First-principles data

a free-standing (001) film of 6 cation layers cut from polar orthorhombic (Pca21) ZrO2, polar axis c, with 1 × (3 O replaced by 2 N) on each face per 27 Å² cell, faces named by its polarization as cut by PBEsol on r2SCAN+rVV10 geometries (remark: not checked against measurements; the film left that phase as it relaxed, and what it became depends on the search; rough, as the bare film leaves this phase) → reaction energy per 3 O replaced by 2 N in the bare film, consuming NH3 and releasing H2O (negative if favorable) 4.680 eV
vacuum-separated HfO2 (101) slab containing 8 cation planes and constructed from the non-centrosymmetric orthorhombic structure (space group Pca2_1), c-axis polarization, 4 H2O added to each side of the slab, in-plane cell area 36 Å² by PBEsol on r2SCAN+rVV10 geometries (remark: the same calculation in r2SCAN+rVV10 missed its lab check; includes the effect of the field from its faces' net charge; it may have no barrier to the lower form; only metastable) → binding energy per adsorbed H2O relative to the pristine film (negative for favorable binding) -1.340 eV